HSE06 gives TlSmSe2 (#166) (remark: doubtful: the run may have ended in a false, metastable or unconverged electronic or spin state) a DOS within ~0.2 eV of EF of 0.809 states/eV per atom, a spin polarization ratio near the Fermi energy of 77.24 % and a largest atomic spin magnetic moment of 5.433 μ_B.
PBEsol gives Vac_{Rh}^0 (site 1 of 3) in Rh5Sc6Ge (#71) (cell size N_atoms = 24) a DOS within ~0.4 eV of EF of 0.521 states/eV per atom.
SevenNet-0 (machine-learned potential) gives Ti2HfSi3 (#5) a modulus of rigidity (Hill average) of 58.15 GPa, a Hill Young's modulus EH of 152.0 GPa, a highest Gamma-point phonon wavenumber of the calculated cell of 427.4 cm⁻¹, a TiSi–HfSi mixing energy (Cmcm endmembers as reference) of 19.85 meV/atom, a Poisson's ratio from the Hill-averaged bulk and shear moduli of 0.307 and a longitudinal sound velocity vl (polycrystalline) of 5.746 km s⁻¹.
r2SCAN gives Bi2Sn3PdSr3 (#189) a cell volume per atom of 30 Å³ per atom.
HSE06 gives Zr substituting for Nb in Sr2AlNbO6 (Fm-3m) (1 in 4) (remark: doubtful: the run may have ended in a false, metastable or unconverged electronic or spin state) a calculated largest gap near EF of 4.199 eV, a calculated energy of the lowest unoccupied state relative to the highest occupied state of 0.000 eV, a total magnetization of the cell of 0.500 μ_B and a largest atomic spin magnetic moment of 0.072 μ_B.
r2SCAN predicts that TiRu2Ni2Al3 (Amm2) has an a of 3.028 Å, a unit-cell edge length b of 11.85 Å and a unit-cell parameter c of 5.757 Å.
PBEsol gives AuNbZr6 (#12) a DOS within ~0.4 eV of EF of 1.286 states/eV per atom.
optB88-vdW predicts that Zn_{Pd} (11-fold site) in AlPd5Nb (#123) (1 out of 20) (remark: doubtful: it includes the strain energy of another functional's geometry) has an energy of substitution of 1.6 eV.
LDA gives Cu_{i}^0 in Pt2Sn2HfS10 (#156) (cell size N_atoms = 45) (remark: doubtful) a total magnetization of the cell of 0.000 μ_B and a largest atomic spin magnetic moment of 0.000 μ_B.
HISS predicts that a (110)-oriented film of AgIr2Mg3 (around 11 Å in thickness, indices relative to the ordered structure's axes, outermost Ag exchanged for Cu) has a calculated band gap of 0.0 eV.
PBEsol predicts that GaAgMgCa(110) surface (#216) (film thickness 9.8 Å) has a surface energy γ of 0.7 J/m².
r2SCAN predicts that In_{Rh} in RhTi2 (#139) (In doping level: 11.1%) has a DOS within ~0.4 eV of EF of 0.603 states/eV per atom.
SOGGA gives As_{Te} in 1T-HfTe2 (1 out of 18) a DOS within ~0.4 eV of EF of 0.252 states/eV per atom.
PBEsol predicts that MoWGe4(110) surface (#123) (film thickness 4.7 Å) has a surface energy γ of 1.8 J/m².
RPA@r²SCAN predicts that Cr5TiSi2 (#115) has a Ti3Si–Cr3Si mixing energy (Pm-3n endmembers as reference) of -20.80 meV/atom.
r2SCAN predicts that NbMoCr3C2 (Cm) has a calculated band gap of 0.0 eV.
r2SCAN gives Te_{Br} in KIBr2 (#166) (1 out of 14) an energy of substitution of 1.6 eV.
HISS predicts that V4Ta3HfC8 (#6) has a DOS within ~0.4 eV of EF of 0.303 states/eV per atom.
r2SCAN gives Pd6Ti2HfZr3 (#65) a density of 9.369 g/cm³, a mean distance to the closest neighbouring atom of 2.734 Å, an a of 4.450 Å, a unit-cell edge length b of 13.37 Å, a unit-cell parameter c of 7.070 Å and a Ti–neighbour distance averaged over the 8 closest atoms of 2.683 Å.
HSE06 gives ReSrO3(100) surface (#12) (film thickness 12.3 Å) a calculated band gap of 1.8 eV.
HSE06 predicts that MgBeSnPbP4 (I-4) has a bulk modulus of 68 GPa.
LDA gives RuTa2Sc(010) surface (#71) (film thickness 4.5 Å) a DOS within ~0.2 eV of EF of 1.235 states/eV per atom.
HSE06 predicts that In_{Mo} in MoP (#156) (1 out of 18) has an energy of substitution of 4.6 eV.
PET-OMat-S (machine-learned potential) predicts that Sb_{Te} (next to 4 Cd) in Cd5MgS4Te2 (#156) (1 out of 8) has an energy of substitution of 1.3 eV.